According to r2SCAN meta-GGA, SrBiO$_{2}$Br (Cmcm, No. 63) has a nearest neighbours (Bi–O) of 2.20 Å, a nearest neighbours (Sr–O) of 2.49 Å and a nearest neighbours (Sr–Br) of 3.38 Å.

At the r2SCAN meta-GGA level, CeCrS$_{3}$ (cerium chromium sulfide) (Pnma, No. 62) shows a nearest neighbours (Cr–S) of 2.38 Å and a nearest neighbours (Ce–S) of 2.94 Å.